Compound  Symmetry  Case  Theory  Remark  Result
HfTiAsP  P3̄m1  Pb incorporated on the As sublattice, sublattice concentration 1/8  optB88-vdW  -  DOS within ~0.4 eV of E_F 0.409 states/eV per atom
Ba₂Y₂Bi₂S  I4/mmm  -  GGA-PBEsol  -  DOS within ~0.2 eV of E_F 0.950 states/eV per atom; Hill-averaged shear modulus G_H 21.97 GPa; Hill Young's modulus E_H 56.48 GPa; elastic stiffness coefficient c11 112.2 GPa; elastic stiffness coefficient c12 18.41 GPa; elastic stiffness coefficient c13 13.88 GPa
Mg₂ZnBN₃  P6₃/mmc  -  v2-sregTM  -  theoretical largest energy gap near the Fermi level 0.966 eV; theoretical E_gap (HOMO-LUMO) 0.966 eV
bismuth selenobromide  P3m1  nanosheet, 1L  HLE17  doubtful  E_vac − E_VBM 7.69 eV
V₂Pd  P4/nmm  (100) surface, 5.9 Å thick layer  LDA  doubtful: it includes the strain energy of another functional's geometry  specific surface energy 3.07 J/m²
Cd₃Zn₅Se₈  Pmm2  neutral interstitial H, 32 atoms/cell  r²SCAN  doubtful  largest local magnetic moment (spin contribution) 0.487 μ_B
NbCu₂  P6/mmm  (101̄1) surface, 10.5 Å thick layer  r²SCAN+D3(BJ)-ATM  -  DOS within ~0.2 eV of E_F 0.439 states/eV per atom
Ge₃Se₄  C2/m  (010) surface, 7.4 Å thick layer  GGA-PBEsol  -  E_vac − E_VBM 4.94 eV